1. additional F atom in a-Ta36Si14N50, in one cell, at the highest saddle of the easiest endless path, with nearby atoms Si 2.05, Ta 2.23, Ta 2.23, N 2.27, Ta 2.57 Å away, without zero-point energy: PBEsol on rescaled r2SCAN geometries (remark: not checked against measurements; a cell of the glass isn't fully settled; the settled glass's own saddles weren't calculated, which makes the barrier unsure; for H in metallic glasses such barriers are mostly above the measured ones; a learned potential made the glass) activation energy of permeation (per atom, from F2 gas) -1.35 eV
2. additional O atom in a-Pd80Si20, single cell, highest saddle along the lowest-barrier percolating path, neighbours Pd at 2.04, 2.04, 2.08, 2.25 Å, no ZPE: r2SCAN (remark: not checked against measurements; for H in metallic glasses such barriers are mostly above the measured ones; a learned potential made the glass) activation energy of permeation (per atom, from triplet O2 gas) 0.76 eV, activation energy of diffusion 1.58 eV
3. additional C atom in a-Ti35Si22N43, averaged over supercells, no ZPE correction: PBEsol on rescaled r2SCAN geometries (remark: not checked against measurements; a cell of the glass isn't fully settled; the settled glass's own saddles weren't calculated, which makes the barrier unsure; for H in metallic glasses such barriers are mostly above the measured ones; a learned potential made the glass) activation energy of permeation (per atom, from diamond) 2.42 eV
4. an extra H atom in amorphous Ta50Si20N30, in one cell, at the highest saddle of the easiest endless path, with nearby atoms Si 1.74, Ta 1.89, Si 2.03 Å away, without zero-point energy: RPBE on rescaled r2SCAN geometries (remark: not checked against measurements; for H in metallic glasses such barriers are mostly above the measured ones; a learned potential made the glass) activation energy of permeation (per atom, from H2 gas) 0.98 eV, activation energy of diffusion 1.06 eV
5. additional B atom in a-WN, in one cell, at the highest saddle of the easiest endless path, with nearby atoms N 1.48, N 1.50, W 2.14, W 2.31, W 2.60 Å away, without zero-point energy: PBEsol on rescaled r2SCAN geometries (remark: not checked against measurements; for H in metallic glasses such barriers are mostly above the measured ones; a learned potential made the glass) activation energy of permeation (per atom, from α-rhombohedral B) 2.12 eV
6. additional O atom in a-Ti60Ni40, in one cell, at the highest saddle of the easiest endless path, with nearby atoms Ti 1.88, Ti 1.94, Ti 1.97, Ni 2.17 Å away, without zero-point energy: r2SCAN (remark: not checked against measurements; for H in metallic glasses such barriers are mostly above the measured ones; a learned potential made the glass) activation energy of permeation (per atom, from triplet O2 gas) -3.55 eV, activation energy of diffusion 2.32 eV
7. additional S atom in a-WSi2, averaged over supercells, no ZPE correction: RPBE on rescaled r2SCAN geometries (remark: not checked against measurements; for H in metallic glasses such barriers are mostly above the measured ones; a learned potential made the glass) activation energy of permeation (per atom, from triplet S2 gas) 2.66 eV
8. additional Cl atom in a-W2N, in one cell, at the highest saddle of the easiest endless path, with nearby atoms W 2.38, W 2.39, W 2.46, N 2.54, N 2.58, N 2.63, W 2.84, W 2.89, W 2.97 Å away, without zero-point energy: RPBE on rescaled r2SCAN geometries (remark: not checked against measurements; a cell of the glass isn't fully settled; the settled glass's own saddles weren't calculated, which makes the barrier unsure; an unconverged hop may be higher; for H in metallic glasses such barriers are mostly above the measured ones; a learned potential made the glass) activation energy of permeation (per atom, from Cl2 gas) 4.21 eV
9. an extra He atom in amorphous Ti37Al27C36, in one cell, at the highest saddle of the easiest endless path, with nearby atoms Ti 1.82, Al 2.17, Al 2.36 Å away, without zero-point energy: RPBE on rescaled r2SCAN geometries (remark: not checked against measurements; for H in metallic glasses such barriers are mostly above the measured ones; a learned potential made the glass) activation energy of permeation (per atom, from He gas) 2.92 eV, activation energy of diffusion 1.52 eV
10. additional F atom in a-W4N, single-cell value without ZPE, topmost saddle of the optimal percolation path, neighbors W (2.05 Å), W (2.07 Å), W (2.50 Å): RPBE on rescaled r2SCAN geometries (remark: not checked against measurements; an unconverged hop may be higher; for H in metallic glasses such barriers are mostly above the measured ones; a learned potential made the glass) activation energy of permeation (per atom, from F2 gas) 0.78 eV
11. additional Br atom in a-Ti42Si8N50, averaged over supercells, no ZPE correction: r2SCAN (remark: not checked against measurements; an unconverged hop may be higher; leaves out a cell with no converged saddle; for H in metallic glasses such barriers are mostly above the measured ones; a learned potential made the glass) activation energy of permeation (per atom, from Br2 gas) 3.85 eV
12. additional F atom in a-W36Si14N50, in one cell, at the highest saddle of the easiest endless path, with nearby atoms W 2.11, N 2.20, N 2.25, W 2.29, N 2.30, W 2.48 Å away, without zero-point energy: RPBE on rescaled r2SCAN geometries (remark: not checked against measurements; an unconverged hop may be higher; for H in metallic glasses such barriers are mostly above the measured ones; a learned potential made the glass) activation energy of permeation (per atom, from F2 gas) 0.00 eV